| Formula | Case | Theory | Remark | ⟨ICOHP⟩ of intact O–Ti back bonds, before modification, surface O sites taking up 1 added H [eV] | Mean ICOHP of the intact O–Ti back bonds after modification, for surface O bonded to 1 added H [eV] |
|---|---|---|---|---|---|
| HBr-adsorbed rutile TiO₂(110) (surface density 2.6 HBr nm⁻², no preadsorbed species) | in-plane supercell area: 1.15 nm2 | r²SCAN+rVV10 | from a provisional projection; sensitive to the slab's thickness | -6.06 | -3.71 |